Calculated properties

PtSeTe (space group P-3m1), -2.25% strain along [1-100], no Poisson relaxation by r²SCAN+D3(BJ) => density of states N(E) averaged over approximately E_F ± 0.2 eV 0.356 states/eV per atom, strain energy 6.414 meV atom⁻¹, longitudinal stress in uniaxial tension (+) or compression (−) -4.154 GPa
ScYAs2 (space group R-3m) by DFT-PBEsol => bulk modulus 88 GPa
SnCo2La2Si (space group P4mm) by PBEsol+SOC => density of states N(E) averaged over approximately E_F ± 0.2 eV 0.851 states/eV per atom, highest spin moment of any atom 0.762 μ_B, maximum on-site orbital magnetic moment (absolute value) 0.051 μ_B
Li2MgSiTe4 (space group I-42m), -1% [100] uniaxial strain by DFT-r2SCAN => strain energy 0.215 meV atom⁻¹, longitudinal stress in uniaxial tension (+) or compression (−) -0.223 GPa
Pd2Mn (space group Immm) by AM05 (remark: not the ground state; doubtful: it includes the strain energy of another functional's geometry) => formation energy from the elements -0.09 eV atom⁻¹
Mg4HfGe3O12 (space group P-1) by MACE-MPA-0 (machine-learned potential) => lowest optical-branch frequency at the BZ center (negative for an imaginary mode) -66.63 cm^-1
Zn3CdBe4Se8 (space group P3m1) by DFT-PBEsol => lowest optical-branch frequency at the BZ center (negative for an imaginary mode) 26.96 cm^-1, average electronic part of the relative permittivity 6.722, orientation-averaged phonon thermal conductivity at room temperature 9.485 W/(m K), phonon thermal conductivity perpendicular to the c-axis at room temperature 11.54 W/(m K), κ_L,c(300 K) 5.373 W/(m K), isotopically pure lattice thermal conductivity κ_pure at room temperature, averaged over x, y and z 10.21 W/(m K)
LaAu4In2 (space group I4/mmm) by DFT-PBEsol (remark: without LO-TO splitting) => ω_max(Γ) 214 cm^-1
MgAu2Hf (space group P4/mmm) by DFT-r2SCAN => theoretical electronic band gap 0.00 eV
KCsPF6 (space group P3m1) by DFT-HSE06 => average volume per atom 19.5 Å³ per atom
SrLi4Sb2 (space group R-3m), [1-100]–[0001] shear strain: +3% by DFT-PBEsol => lowest optical-branch frequency at the BZ center (negative for an imaginary mode) 64.77 cm^-1
AlGa5As6 (space group P3m1) by DFT-r2SCAN => lowest optical-branch frequency at the BZ center (negative for an imaginary mode) 39.76 cm^-1, orientation-averaged phonon thermal conductivity at room temperature 32.21 W/(m K), phonon thermal conductivity perpendicular to the c-axis at room temperature 37.01 W/(m K), isotopically pure lattice thermal conductivity κ_pure at room temperature, averaged over x, y and z 32.81 W/(m K)